DFT results

GGA-PBEsol gives the point defect Ga_Au^0 in rhombohedral Ga2AuLa (R-3m, no. 166) (32-atom host supercell, chemical potentials taken from the elemental phases) a defect formation energy of 0.42 eV.